DFT results

cyclo[C(C(CH)(CH3))CHCHC(CH2)CHCH](ads) on Ru(0001) by optB88-vdW//rev-vdW-DF2 (remark: the same calculation in rev-vdW-DF2 missed its lab check) → formation energy w.r.t. CH4(g) + H2(g) 7.11 eV
Si(CH3)2(N(CH3)2) adsorbed on the Mo (110) facet by optB88-vdW//rev-vdW-DF2 (remark: the same calculation in rev-vdW-DF2 missed its lab check) → energy of formation from CH4(g), NH3(g), SiH4(g) and H2(g) -0.09 eV
O interstitial in amorphous InGaZnO4 (cooling rate 270 K/ps), at a site where it rests at charge 0 as a peroxide ion, with O bonded to Zn at 2.00 Å, In at 2.07 Å, Ga at 2.30 Å, and O bonded to Ga at 1.95 Å, In at 2.31 Å, In at 2.56 Å, Fermi level at the conduction band minimum, against ½O2 by HISS (remark: a learned potential made the glass; not checked against measurements, and a related check on crystals missed; one site in one model) → defect formation energy, q = 0 1.02 eV